Simulation summary

- low-temperature quartz SiO2(0001) with 9.7 F per nm², etch step (*O)2SiF2 + Cl2(g) → (*O)SiClF2 + *OCl (Cl2 breaking the Si-O back bond), cell area 1.44 nm²: ωB97M-V//r²SCAN+rVV10 (remark: not checked against measurements) adsorption energy before reaction (negative if bound) -0.20 eV, reaction energy (from the separated reactants to the product) 1.86 eV, reaction energy (from the separated reactants to the product, at the best site found) 1.75 eV
- dimer-reconstructed Ge(100)-(2×1) surface with each dimer atom capped by one Br, etch step (*Ge)GeBr3 + F(g) → *Ge• + GeBr3F(g) (F• breaking the last Ge-Ge back bond; once the site has reacted with 2 Br2), cell area 1.28 nm²: r²SCAN+rVV10 (remark: not checked against measurements; includes the strain of a crowded layer) adsorption energy before reaction (negative if bound) -0.96 eV
- Si(110) surface with each topmost Si atom bonded to one H atom, etch step (*Si)Si(OH)3 + H2O(g) → *SiH + Si(OH)4(g) (H2O breaking the last Si-Si back bond; once the site has reacted with 2 H2O), in-plane cell area of 1.25 nm²: HSE06-D3(BJ)//r²SCAN+rVV10 (remark: not checked against measurements) adsorption energy before reaction (negative if bound) -0.47 eV
- NH2/NH-terminated β-Si3N4(0001) (6.0 NH2/nm², 6.0 NH/nm²), etch step (*N)2(*NH)Ti(NH2) + HF(g) → (*N)2(*NH)TiF + NH3(g) (HF replacing NH2; Ti in place of the reacting Si atom), in-plane cell area of 1.50 nm²: HSE06-D3(BJ)//r²SCAN+rVV10 with a CCSD(T) cluster correction (remark: not checked against measurements; a proton is already shared or passed in the adsorbed state) adsorption energy before reaction (negative if bound) -0.90 eV
- uncovered monoclinic WO3(001), reaction ZnEt2 → ZnEt* + Et* (dissociative adsorption), surface supercell of 1.08 nm²: rev-vdW-DF2//r²SCAN+rVV10 (remark: not checked against measurements; crowded by its periodic images) adsorption energy before reaction (negative if bound) -0.77 eV
- MgF2(110), ligand transfer F* + SOCl2 → Cl* + SOFCl, which hands Cl to a top Mg atom (originally bonded to 5 F), 1.58 nm² cell: RPBE//r²SCAN+rVV10 (remark: not checked against measurements) adsorption energy before reaction (negative if bound) -0.08 eV, reaction energy (from the separated reactants to the adsorbed products, before desorption) 0.95 eV, reaction energy (from the separated reactants to the separated products, in the surface's lowest form found) 1.12 eV
- zb-ZnS(110), bare, etch step CH2F2(g) → CH2F (on 1 S) + F (on 1 Zn) (CH2F2 breaking its C-F bond), cell area 1.22 nm²: rev-vdW-DF2//r²SCAN+rVV10 (remark: not checked against measurements) adsorption energy before reaction (negative if bound) -0.30 eV, reaction energy (from the separated reactants to the product) 0.08 eV
- O-precovered W(110) (0.5 ML, 3-fold hollows, 2×1 overlayer), reaction WF6 → WF5* + F* (dissociative adsorption), surface supercell of 1.13 nm²: rev-vdW-DF2//r²SCAN+rVV10 (remark: not checked against measurements) adsorption energy before reaction (negative if bound) -0.34 eV, reaction energy (from the separated reactants to the product, at the best site found) -0.72 eV
- amorphous HfO2 with a surface OH density of 6.7 nm⁻², reaction O-H* + Si2Cl6 → O-Si(SiCl3)Cl2* + HCl (first ligand exchange; SiCl3 = trichlorosilyl), simulation cell of area 1.19 nm²: rev-vdW-DF2//r²SCAN+rVV10 (remark: not checked against measurements; one patch of a glass that a learned potential made) adsorption energy before reaction (negative if bound) -1.49 eV, reaction energy (from the separated reactants to the separated products, at the best site found) -0.95 eV
- hexagonal La2O3(0001) with no adsorbates, etch step SF4(g) → F (on 3 La) + SF3 (on 2 La and 1 O), with the surface's La-O formed (SF4 breaking its S-F bond), in-plane cell area of 1.20 nm²: RPBE//r²SCAN+rVV10 (remark: not checked against measurements; the adsorbed state is a chemically bound adduct; the path starts from an adduct) adsorption energy before reaction (negative if bound) -0.41 eV
- otherwise H-covered Ge(001)-2×1, reaction SiH2Cl2(g) → SiH2Cl* + Cl* (dissociative adsorption; SiH2Cl goes to the Ge atom and Cl to the Sn atom) at neighbouring atoms of two dimers in one row (bare Ge and bare Sn), 2.56 nm² cell: HSE06-D3(BJ)//r²SCAN+rVV10 with a ωB97M-V cluster correction (remark: not checked against measurements) adsorption energy before reaction (negative if bound) -0.67 eV, reaction energy (from the separated reactants to the product) -1.84 eV
- (11-20)-oriented α-AlF3, ligand transfer F* + SiCl4 → Cl* + SiFCl3, which hands Cl to a top Al atom (originally bonded to 5 F), cell area 1.39 nm²: rev-vdW-DF2//r²SCAN+rVV10 (remark: not checked against measurements) adsorption energy before reaction (negative if bound) -0.56 eV, reaction energy (from the separated reactants to the separated products) -0.20 eV, reaction energy (from the separated reactants to the adsorbed products, before desorption) -0.56 eV, desorption energy of the gaseous product 0.36 eV
- clean (2×2)-reconstructed GaAs(111)A surface, reaction Ga(C2H5)3(g) → Ga(C2H5)2* + C2H5* (dissociative adsorption; Ga(C2H5)2 goes to the As atom and C2H5 to the Ga atom) at two bonded surface atoms (bare Ga and bare As), surface supercell of 1.66 nm²: RPBE//r²SCAN+rVV10 (remark: not checked against measurements) adsorption energy before reaction (negative if bound) 0.44 eV, reaction energy (from the separated reactants to the product) 0.08 eV
- hydroxylated α-Al2O3(0001), with 5.1 terminal OH and 5.1 bridging OH per nm², reaction O-H* + SiH2Cl2 → O-SiH2Cl* + HCl (first ligand exchange), simulation cell of area 1.37 nm²: rev-vdW-DF2//r²SCAN+rVV10 (remark: not checked against measurements) adsorption energy before reaction (negative if bound) -0.47 eV, reaction energy (from the separated reactants to the separated products) -0.53 eV, reaction energy (from the separated reactants to the adsorbed products, before desorption) -0.64 eV, desorption energy of the gaseous product 0.10 eV
- clean InAs (110), reaction As(CH3)3(g) → As(CH3)2* + CH3* (dissociative adsorption; As(CH3)2 goes to the As atom and CH3 to the In atom) at two bonded surface atoms (bare In and bare As), surface supercell of 1.57 nm²: r²SCAN+rVV10 (remark: not checked against measurements) adsorption energy before reaction (negative if bound) -1.09 eV, reaction energy (from the separated reactants to the product) -0.82 eV
- clean InSb (110), reaction Zn(C2H5)2(g) → ZnC2H5* + C2H5* (dissociative adsorption; ZnC2H5 goes to the Sb atom and C2H5 to the In atom) at two bonded surface atoms (bare In and bare Sb), surface supercell of 1.80 nm²: rev-vdW-DF2//r²SCAN+rVV10 (remark: not checked against measurements) adsorption energy before reaction (negative if bound) -0.68 eV, reaction energy (from the separated reactants to the product) -0.81 eV
- otherwise H-terminated InN(0001), reaction H2O(g) + CH3* → OH* + CH4(g) (exchange with a surface group; the molecule's H atom bonds to the surface group's C atom, and the rest of the molecule stays on the surface) at a surface In atom, H-covered to 0.75 monolayer, next to an H-covered In, 1.30 nm² periodic surface cell: rev-vdW-DF2//r²SCAN+rVV10 (remark: not checked against measurements) adsorption energy before reaction (negative if bound) -0.92 eV, reaction energy (from the separated reactants to the separated products) -0.85 eV, reaction energy (from the separated reactants to the adsorbed products, before desorption) -0.77 eV, desorption energy of the gaseous product -0.08 eV
- clean anatase TiO2(001), etch step COF2(g) → COF (on 1 O and 1 Ti) + F (on 1 Ti) (COF2 breaking its C-F bond), cell area 1.28 nm²: r²SCAN+rVV10 (remark: not checked against measurements; the adsorbed state is a chemically bound adduct; the path starts from an adduct; the surface is metastable, as it has a lower form) adsorption energy before reaction (negative if bound) -2.53 eV
- otherwise H-terminated AlN(0001), reaction AlCH3(g) + NH2* → NH(AlH(CH3))* (insertion in a surface bond) at a surface Al atom, H-covered to 0.75 monolayer, next to an H-covered Al, 1.00 nm² periodic surface cell: HSE06-D3(BJ)//r²SCAN+rVV10 (remark: not checked against measurements; the path was followed in a higher electronic state; the surface has already gained unpaired spins; the surface rearranged as it relaxed) adsorption energy before reaction (negative if bound) -2.28 eV
- clean InP (110), reaction Mg(C5H5)2(g) → MgC5H5* + C5H5* (dissociative adsorption; MgC5H5 goes to the In atom and C5H5 to the P atom) at two top atoms that face each other across a trough (bare In and bare P), surface supercell of 1.47 nm²: RPBE//r²SCAN+rVV10 (remark: not checked against measurements) adsorption energy before reaction (negative if bound) 0.22 eV, reaction energy (from the separated reactants to the product) 1.66 eV
- clean (110) facet of GaSb, etch step *GaCl + HCl(g) → *GaCl-Cl + H (on 1 Sb) (HCl splitting its H-Cl bond; once the site has reacted with 1 HCl), in-plane cell area of 1.58 nm²: HSE06-D3(BJ)//r²SCAN+rVV10 (remark: not checked against measurements) adsorption energy before reaction (negative if bound) -0.67 eV
- Si0.5Ge0.5(100)-(2×1) with one Cl per dimer atom, etch step (*Ge)(*Si)GeCl2 + Cl(g) → (*Si)GeCl3 + *Ge• (Cl• breaking the Ge-Ge back bond; once the site has reacted with 1 Cl2), at a site where one Ge atom starts bonded to Cl at 2.18, Cl at 2.27, Si at 2.44, Ge at 2.53 Å, 1.22 nm² cell: r²SCAN+rVV10 (remark: not checked against measurements; includes the strain of a crowded layer; one random arrangement of the alloy; without the halogen atom's spin-orbit coupling) adsorption energy before reaction (negative if bound) -0.43 eV, reaction energy (from the separated reactants to the product) -2.09 eV
- otherwise clean GaN(10-10) surface, reaction B(C2H5)3(g) + NH2* → NH(B(C2H5)2)* + C2H6(g) (exchange with a surface group; the two bonds swap partners) at a surface Ga atom, with an H-terminated N neighbour, 1.32 nm² supercell: r²SCAN+rVV10 (remark: not checked against measurements) adsorption energy before reaction (negative if bound) -1.70 eV, reaction energy (from the separated reactants to the separated products) -1.62 eV, reaction energy (from the separated reactants to the adsorbed products, before desorption) -2.09 eV, desorption energy of the gaseous product 0.47 eV
- β-Ga2O3(010), hydroxylated, terminal OH 5.8 nm⁻², bridging OH 5.8 nm⁻², reaction O-GaCl2* + H2O → O-GaCl(OH)* + HCl (co-reactant's ligand exchange; following O-H* + GaCl3 → O-GaCl2* + HCl; the grafted Ga is bonded to one O and two OH of the surface), surface supercell of 1.37 nm²: rev-vdW-DF2//r²SCAN+rVV10 (remark: not checked against measurements) adsorption energy before reaction (negative if bound) -0.75 eV, reaction energy (from the separated reactants to the separated products) 0.22 eV, reaction energy (from the separated reactants to the adsorbed products, before desorption) -0.18 eV, desorption energy of the gaseous product 0.40 eV
- fluorinated bixbyite In2O3(111), F areal density 3.4 × 10¹⁴ cm⁻², ligand transfer F* + Al(CH3)3 → CH3* + AlF(CH3)2, which hands CH3 to a top In atom (originally bonded to 3 O and 3 F), cell area 1.78 nm²: RPBE//r²SCAN+rVV10 (remark: not checked against measurements; the reagent may bind far more strongly at the surface's O) adsorption energy before reaction (negative if bound) -0.25 eV
- amorphous Si2N2O with 1.7 NH2, 3.4 OH and 3.4 NH per nm², reaction NH2* + H2O → OH* + NH3 (surface group's replacement), simulation cell of area 1.18 nm²: r²SCAN+rVV10 (remark: not checked against measurements; one patch of a glass that a learned potential made) adsorption energy before reaction (negative if bound) -0.92 eV, reaction energy (from the separated reactants to the separated products, at the best site found) -0.50 eV
- β-ZrF4(100) with one added ZrF4 unit, ligand transfer F* + AlCl(CH3)2 → CH3* + AlFCl(CH3), which hands CH3 to the added Zr atom (originally bonded to 6 F), 1.54 nm² cell: r²SCAN+rVV10 (remark: not checked against measurements) adsorption energy before reaction (negative if bound) -1.65 eV, reaction energy (from the separated reactants to the separated products, in the surface's lowest form found) 0.40 eV
- amorphous Ta2O5 with 4.7 OH per nm², reaction O-Ta(NtBu)(NEt2)2* + H2O → O-Ta(NtBu)(NEt2)(OH)* + HNEt2 (co-reactant's ligand exchange; following O-H* + Ta(NtBu)(NEt2)3 → O-Ta(NtBu)(NEt2)2* + HNEt2; the grafted Ta is bonded to one O of the surface), 1.27 nm² cell: ωB97M-V//r²SCAN+rVV10 (remark: not checked against measurements; one patch of a glass that a learned potential made; the starting surface has a lower form) adsorption energy before reaction (negative if bound) -0.72 eV, reaction energy (from the separated reactants to the separated products) -0.35 eV, reaction energy (from the separated reactants to the adsorbed products, before desorption) -1.26 eV, desorption energy of the gaseous product 0.91 eV